DFT results

Crystal; Symmetry; System; Functional; Remark; Result
SiO₂ layer on the 4H-SiC(11-20) surface; -; "Si atom (bonded to 3 C at 1.86 to 1.99 Å; 1.8 Å from the defect's centre; 2.4 Å into the 4H-SiC from the interface) at a C vacancy (charge 0; 3.8 Å into the 4H-SiC from the interface) in a stack"; HSE06 ΔSCF; "atoms' shifts narrowly missed their lab check; one small model of the interface; the frozen core made Si's shifts 12% too large in test molecules"; Si 2p core-level shift relative to the mean binding energy inside defect-free 4H-SiC -0.33 eV
HfSiO₄ on (001)-oriented Si; -; "Si atom (bonded to 3 Si at 2.37 to 2.42 Å; 0.0 Å from the defect's centre; 0.2 Å into the Si from the interface) at a Si dangling bond (backed by three Si) (charge -1; 0.2 Å into the Si from the interface) in a stack"; PBEsol ΔSCF on HSE06 geometries; "atoms' shifts narrowly missed their lab check; one small model of the interface; the frozen core made Si's shifts 12% too large in test molecules"; "Si 2p core-level binding-energy shift ΔEB from the average peak position inside the pristine silicon -1.24 eV; silicon 2p chemical shift excluding final-state screening, referred to the average photoemission line inside the Si without the defect -1.16 eV; final-state shift ΔEFS(Si 2p) from the mean line inside defect-free Si -0.08 eV"
Si2N2O; Cmc21; F on O's site next to interstitial H, charge -2, atom: Si with 1 H at 1.56 Å, 1 F at 1.75 Å, 3 N at 1.90 to 1.97 Å and 1 Si at 2.36 Å, 1.0 Å from the defect; HSE06 ΔSCF on r²SCAN geometries; "such values missed their lab check; the frozen core may make Si's shifts 10 to 20% too large"; binding-energy shift of the Si 2p photoemission peak from its position in the defect-free material -2.61 eV
SiO₂ on (110)-oriented Si; -; "Si atom (bonded to 3 Si at 2.36 to 2.49 Å; 2.1 Å from the defect's centre; 7.0 Å into the Si from the interface) at a Si vacancy (charge 0; 6.7 Å into the Si from the interface) in a stack"; PBEsol ΔSCF on HSE06 geometries; "atoms' shifts narrowly missed their lab check; one small model of the interface; the frozen core made Si's shifts 12% too large in test molecules"; "change in the same atom's Si 2p binding energy on introducing the defect 0.00 eV; Si 2p initial-state shift referenced to the same atom without the defect 0.43 eV; Si 2p ΔBE, final-state part (with defect minus without, same atom) -0.43 eV"
4H-SiC; -; Cᵢ-Cᵢ, 4H polytype, charge 0, on the C site with 4 Si at 1.88 to 1.90 Å, atom: Si with 5 C at 1.71 to 2.16 Å, 1.7 Å from the defect; HSE06 ΔSCF on r²SCAN geometries; "such values missed their lab check; the frozen core may make Si's shifts 10 to 20% too large"; "Si 2p binding energy shift with respect to the corresponding site in the pristine bulk -0.90 eV; Si 2p BE shift referenced to the mean over Si sites in the pristine host -0.88 eV"
SiO₂/Si₀.₇₅Ge₀.₂₅(001) system with the in-plane lattice parameter fixed to that of Si; -; "Si atom (bonded to 1 O at 1.68 Å and 2 Si at 2.37 to 2.41 Å; 1.4 Å from the defect's centre; 0.6 Å into the Si0.75Ge0.25 from the interface) at an O vacancy (charge 0; 0.2 Å into the Si0.75Ge0.25 from the interface) in a stack"; r²SCAN ΔSCF on HSE06 geometries; "atoms' shifts narrowly missed their lab check; one small model of the interface; the alloy is an ordered stand-in; the frozen core made Si's shifts 12% too large in test molecules"; change in the same atom's Si 2p binding energy on introducing the defect -0.73 eV
a-HfO₂ on a-SiO₂; -; "Si atom (bonded to 4 O at 1.58 to 1.71 Å; 3.1 Å from the defect's centre; 0.4 Å into the amorphous SiO2 from the interface) at interstitial H (charge +1; 2.3 Å into the amorphous SiO2 from the interface) in a stack"; r²SCAN ΔSCF on HSE06 geometries; "atoms' shifts narrowly missed their lab check; one small model of the interface; includes a wider rearrangement of the stack; atoms move off their sites; the frozen core made Si's shifts 12% too large in test molecules"; silicon 2p binding energy minus its average over the interior of the amorphous SiO₂ lacking the defect -0.01 eV
Si-I; -; Ga_Si-Al_Si, charge 0, atom: Si with 3 Si at 2.34 to 2.37 Å and 1 Al at 2.40 Å, 2.4 Å from the defect; PBEsol ΔSCF on r²SCAN geometries; "such values missed their lab check; one k-point can split like atoms by about 0.3 eV; the frozen core may make Si's shifts 10 to 20% too large"; binding-energy shift of the Si 2p photoemission peak from its position in the defect-free material -0.43 eV
β-Si3N4; P63/m; vacancy of N next to interstitial H, charge +2, on the N site with 3 Si at 1.73 Å, atom: Si with 3 N at 1.66 Å, 2.4 Å from the defect; HSE06 ΔSCF on r²SCAN geometries; "such values missed their lab check; the frozen core may make Si's shifts 10 to 20% too large"; binding-energy shift of the Si 2p photoemission peak from its position in the defect-free material 1.87 eV
Al₂O₃ on (001)-oriented Si; -; "Si atom (bonded to 1 O at 1.66 Å and 3 Si at 2.33 to 2.39 Å; 0.7 Å into the Si from the interface) in a stack"; r²SCAN ΔSCF on HSE06 geometries; "atoms' shifts narrowly missed their lab check; one small model of the interface; the frozen core made Si's shifts 12% too large in test molecules"; ΔEB(Si 2p) referenced to the average line position inside the silicon 0.90 eV
Si₂N₂O on (001)-oriented Si; -; "Si atom (bonded to 1 H at 1.47 Å and 3 Si at 2.36 to 2.44 Å; 1.0 Å into the Si from the interface) in a stack"; r²SCAN ΔSCF on HSE06 geometries; "atoms' shifts narrowly missed their lab check; one small model of the interface; the frozen core made Si's shifts 12% too large in test molecules"; ΔEB(Si 2p) referenced to the average line position inside the silicon 0.18 eV
α-quartz SiO₂; P3₂21, no. 154; V_O-S_O, charge 0, atom: Si with 2 O at 1.62 to 1.63 Å, 1 S at 2.09 Å and 1 Si at 2.39 Å, 1.3 Å from the defect; PBEsol ΔSCF on r²SCAN geometries; "such values missed their lab check; the frozen core may make Si's shifts 10 to 20% too large"; binding-energy shift of the Si 2p photoemission peak from its position in the defect-free material -0.96 eV